First-principles data

r2SCAN meta-GGA run on Hf2Sn [P6_3/mmc, hexagonal] finished: shear modulus G = 61 GPa, E-modulus = 156 GPa
r2SCAN+rVV10 run on GdSb18As5S36 [P1] (remark: the magnetic order is undecided) finished: net magnetization = 0.1 μB/atom
r2SCAN+rVV10 run on CsLa2AgTe4 [Cmcm] finished: formation energy from the elements = -1.5 eV atom⁻¹
r2SCAN+rVV10 run on Zn11Se10Cl2 [P-4m2, tetragonal] finished: shear modulus G = 24 GPa, E-modulus = 63 GPa